First-principles data

Crystal, System, Method, Remark, Radial force constant for the 6th shortest B–O contact (counting O atoms neighbouring B or its unrelaxed site) [eV/Å²]
corundum-type Ga₂O₃, "B atom occupying a Ga lattice site, charge +4, B relaxed off the site", DFT-r2SCAN, "rough, as an atom is too loosely held to be harmonic", 1.8